First-principles data

compound	case	functional	remark	O 1s BE shift referenced to the same crystallographic site in the pristine host [eV]	O 1s core-level shift with respect to the site-averaged pristine bulk value [eV]
baddeleyite-type hafnium oxide	(C(O) + Ca(Hf)) complex, charge +2, on the O site with 3 Hf at 2.04 to 2.14 Å, atom: O with 1 C at 1.30 Å, 1 Ca at 2.35 Å and 2 Hf at 2.40 to 2.72 Å, 1.3 Å from the defect	PBEsol ΔSCF on r2SCAN geometries	such values missed their lab check	2.73	2.49